Simulation summary

We ran MACE-MPA-0 (machine-learned potential) on B1 CdTe (-1.5% equibiaxial strain in (110)) and found that its energy relative to the unstrained cell is 2.937 meV/atom and its mean in-plane stress, positive in tension is -1.094 GPa. When Zn2CdS3 (space group Cmc21) is calculated with HSE06, the volume is 21.6 Å³/atom. When GaSr₂SiN (space group P2₁/m) is calculated with r2SCAN, the volume is 23.2 Å³/atom. We ran r2SCAN on Nb4Mn4Ni4GaSi3 (space group P-43m) and found that its density of states within about 0.4 eV of the Fermi level is 0.540 states/eV per atom, its spin polarisation near the Fermi level is 30.92 % and its largest spin moment on one atom is 0.932 μB. When ordered Mg₀.₅Zn₀.₅O (space group I-42d) (-0.75% equibiaxial strain in (001)) is calculated with PBEsol, the strain normal to the (001) plane is 1.072 %. When TaLuSe₄ (space group P2/c) is calculated with MACE-MPA-0 (machine-learned potential), the bulk modulus is 53 GPa. When YTiNi (space group Pnma) (on the lattice of ScTiNi) is calculated with SevenNet-l3i5 (machine-learned potential) (remark: doubtful: it relaxed to a cell whose proportions differ from the given one's by over 8%), the shear modulus (Hill average) is 26.69 GPa, the Young's modulus (Hill average) is 74.95 GPa, the Poisson's ratio (Hill average) is 0.404, the longitudinal speed of sound in a polycrystal is 5.133 km/s, the transverse speed of sound in a polycrystal is 2.057 km/s and the elastic Debye temperature is 269.0 K. We ran r2SCAN on ZrMoGe4 (space group F222) and found that its density of states within about 0.2 eV of the Fermi level is 0.315 states/eV per atom. We ran PBEsol on In2Ga3Al3As8 (space group P3m1) (P3m1 order with 30% unlike pairs) and found that its volume is 24.1 Å³/atom. When cubic perovskite TaNaO₃ is calculated with PET-OMat-S (machine-learned potential), the bulk modulus is 193 GPa. When C₁₆H₂₂Br₆F₂N₂Si (space group P-1) is calculated with LDA, the volume is 10.9 Å³/atom. We ran LC-ωPBE on ordered Ga₀.₅Al₀.₅P₀.₅As₀.₅ (space group Pmm2) and found that its calculated smallest direct gap is 6.424 eV and its median energy of the optical transitions is 9.568 eV. We ran SevenNet-0 (machine-learned potential) on AlNiCo₈Nb₂ (space group P3m1) and found that its elastic constant C44 is 9.10 GPa and its Poisson's ratio (Hill average) is 0.431. We ran LDA on In₂AgSc (space group Fm-3m) and found that its formation energy is -0.27 eV/atom. When Fe3Pt2Ni (space group C2/m) (at 9 GPa) is calculated with r²SCAN-L, the magnetic moment is 1.61 μB/atom. We ran HSE06 on SnCaCl₄ (space group C2/m) (remark: doubtful) and found that its hole mass (harmonic mean over directions) is 1.079 m_e. We ran PBEsol on CaCrRh2 (space group P4/mmm) (at 6 GPa) and found that its density of states within about 0.2 eV of the Fermi level is 0.766 states/eV per atom, its mean Fermi velocity is 3.294 10⁵ m/s, its spin polarisation near the Fermi level is 33.01 %, its largest spin moment on one atom is 1.817 μB, its magnetocrystalline anisotropy (positive for an easy axis) is 0.067 meV/atom and its magnetocrystalline anisotropy per volume (positive for an easy axis) is 0.710 MJ/m³. We ran HSE06 on AgLi₂AsSeS₃ (space group Cm) (+1.2% equibiaxial strain in (100)) and found that its calculated band gap is 2.46 eV. We ran r2SCAN on Ni5Al3 (space group P3m1) and found that its transverse speed of sound in a polycrystal is 3.126 km/s and its elastic Debye temperature is 455.6 K. When ZnAg₂Pt₆ (space group Fmmm) is calculated with r²SCAN+SOC, the calculated band gap is 0.00 eV. We ran PET-MAD-S 1.6 (machine-learned potential) on Ge₂MgSSe₂ (space group P-3m1) and found that its bulk modulus is 63 GPa. We ran PBEsol on YMg₂SbO₆ (space group R3) and found that its volume is 11.7 Å³/atom. When Cd₂PbSe₃ (space group P3m1) is calculated with r2SCAN, the calculated band gap is 1.30 eV. When AlPd₂Zr (space group P6₃/mmc) is calculated with PBEsol, the volume is 16.8 Å³/atom.